DFT results

[GGA-PBEsol] HfCrAl6 intermetallic (space group #123), spiral order, spins rotating in 120° steps (remark: doubtful): E − E(FM start) = 63.42 meV per Cr atom
[GGA-PBEsol] CrAgTeF2 (space group #123), up-up-down spin configuration (remark: doubtful): E − E(FM start) = 52.57 meV per Cr atom